Computed values

According to r2SCAN, a Ga atom (bonded to 4 O; 2.57 Å from the defect) at interstitial H (charge +1; as a hydroxyl; nearest metals Ga at 2.5 Å, Ga at 2.6 Å, In at 2.6 Å, In at 2.7 Å and In at 2.7 Å) in a-InGaZnO4 model prepared by cooling at 3 K/ps (remark: not checked against measurements; a learned potential made the glass; without the cell's charged background, about 0.2 eV higher per unit of positive charge; with the core hole its sign may differ) has a Ga 1s XPS binding energy shift (initial-state approximation) referenced to the mean of all Ga sites in the defect-free film of 0.17 eV and an initial-state Ga 1s core-level shift (CLS) from the same atom's binding energy in the pristine structure of 0.00 eV.